Simulation summary

## cubic spinel cadmium chromite, AFM, alternating (001) planes
SCAN results
remark: doubtful: it includes the strain energy of another functional's geometry
energy relative to the ferromagnetic start: 1.18 meV per Cr atom

## spinel cadmium chromium sulfide, treated as non-magnetic
PBE+U results
remark: doubtful: it includes the strain energy of another functional's geometry
energy relative to the ferromagnetic start: 2716 meV per Cr atom